Calculations on Al1 Ga2 V3 Zn6 in #12 with PET-OMat-S (machine-learned potential) yield a transverse sound velocity v$_t$ of the polycrystalline aggregate of 3.124 km/s and an elastic-constant Debye temperature T$_D$ of 426.5 K.
With DFT (PBEsol), we obtain for K2RbSc3Te6 in Cm a transverse sound velocity v$_t$ of the polycrystalline aggregate of 2.019 km/s and an elastic-constant Debye temperature T$_D$ of 210.5 K.
Calculations on H2 Li2 O1 S1 in #31 with MACE-MPA-0 (machine-learned potential) yield a transverse sound velocity v$_t$ of the polycrystalline aggregate of 3.230 km/s and an elastic-constant Debye temperature T$_D$ of 469.6 K.
Calculations on C2 Ca1 Ni1 in #38 with DFT (PBEsol) yield a transverse sound velocity v$_t$ of the polycrystalline aggregate of 4.367 km/s and an elastic-constant Debye temperature T$_D$ of 626.1 K.
With DFT (PBEsol), we obtain for CdZn2S2Te in Imm2 a transverse sound velocity v$_t$ of the polycrystalline aggregate of 2.125 km/s and an elastic-constant Debye temperature T$_D$ of 247.3 K.
With MACE-MPA-0 (machine-learned potential), we obtain for Hf1 N3 Na1 Zr1 in #12 a transverse sound velocity v$_t$ of the polycrystalline aggregate of 3.167 km/s and an elastic-constant Debye temperature T$_D$ of 445.7 K.
With DFT (PBEsol), we obtain for K2SrZn2S4 in C2/m a transverse sound velocity v$_t$ of the polycrystalline aggregate of 2.132 km/s and an elastic-constant Debye temperature T$_D$ of 242.0 K.
Calculations on Co1 Cu1 Pt2 in #123 with HSE06 hybrid DFT yield a transverse sound velocity v$_t$ of the polycrystalline aggregate of 2.059 km/s and an elastic-constant Debye temperature T$_D$ of 286.2 K.
Calculations on Bi4 La4 Ni3 Pt1 in #215 with MACE-MPA-0 (machine-learned potential) yield a transverse sound velocity v$_t$ of the polycrystalline aggregate of 2.062 km/s and an elastic-constant Debye temperature T$_D$ of 231.3 K.
With DFT (PBEsol), we obtain for Mg4Te3Se in P-43m a transverse sound velocity v$_t$ of the polycrystalline aggregate of 1.828 km/s and an elastic-constant Debye temperature T$_D$ of 194.0 K.
With PET-OMat-S (machine-learned potential), we obtain for Bi1 La1 Na2 S2 Se2 in #10 a transverse sound velocity v$_t$ of the polycrystalline aggregate of 2.107 km/s and an elastic-constant Debye temperature T$_D$ of 232.6 K.
Calculations on Li4TiSnN4 in C2/m with PBEsol+U yield a transverse sound velocity v$_t$ of the polycrystalline aggregate of 4.826 km/s and an elastic-constant Debye temperature T$_D$ of 749.6 K.
Calculations on Al1 Cd1 Ga3 O8 Zn1 in #2 with MACE-MPA-0 (machine-learned potential) yield a transverse sound velocity v$_t$ of the polycrystalline aggregate of 3.502 km/s and an elastic-constant Debye temperature T$_D$ of 523.7 K.
With MACE-MPA-0 (machine-learned potential), we obtain for ScGaAu2O6 in P2/m a transverse sound velocity v$_t$ of the polycrystalline aggregate of 2.420 km/s and an elastic-constant Debye temperature T$_D$ of 344.5 K.
With MACE-MPA-0 (machine-learned potential), we obtain for Zr8Si3Ge in P422 a transverse sound velocity v$_t$ of the polycrystalline aggregate of 3.491 km/s and an elastic-constant Debye temperature T$_D$ of 427.7 K.
Calculations on Pd3Pt5 in Amm2 with r2SCAN meta-GGA yield a transverse sound velocity v$_t$ of the polycrystalline aggregate of 1.571 km/s and an elastic-constant Debye temperature T$_D$ of 214.1 K.
With Stillinger-Weber (force field), we obtain for Cd3 S1 Se2 Te1 Zn1 in #38 a transverse sound velocity v$_t$ of the polycrystalline aggregate of 2.299 km/s and an elastic-constant Debye temperature T$_D$ of 254.4 K.
With DFT (PBEsol), we obtain for Al4 In1 P5 in #160 a transverse sound velocity v$_t$ of the polycrystalline aggregate of 3.799 km/s and an elastic-constant Debye temperature T$_D$ of 453.9 K.
With DFT (PBEsol), we obtain for Ca2 Ge1 Mg2 Sn1 in #74 a transverse sound velocity v$_t$ of the polycrystalline aggregate of 2.929 km/s and an elastic-constant Debye temperature T$_D$ of 329.8 K.
Calculations on As1 Ge1 P1 Zn1 in #9 with DFT (PBEsol) yield a transverse sound velocity v$_t$ of the polycrystalline aggregate of 3.069 km/s and an elastic-constant Debye temperature T$_D$ of 367.8 K.
With PBEsol0, we obtain for Cd3 Mg2 O6 Zn1 in #5 a transverse sound velocity v$_t$ of the polycrystalline aggregate of 2.317 km/s and an elastic-constant Debye temperature T$_D$ of 305.8 K.
With DFT (PBEsol), we obtain for VNi5 in P4/mmm a transverse sound velocity v$_t$ of the polycrystalline aggregate of 3.296 km/s and an elastic-constant Debye temperature T$_D$ of 498.0 K.
With PET-MAD-S 1.6 (machine-learned potential), we obtain for Ac1 As4 K2 La1 Li4 in #12 a transverse sound velocity v$_t$ of the polycrystalline aggregate of 2.536 km/s and an elastic-constant Debye temperature T$_D$ of 283.4 K.
Calculations on Al1 Co2 Fe1 in #123 with HSE06 hybrid DFT yield a transverse sound velocity v$_t$ of the polycrystalline aggregate of 4.032 km/s and an elastic-constant Debye temperature T$_D$ of 582.0 K.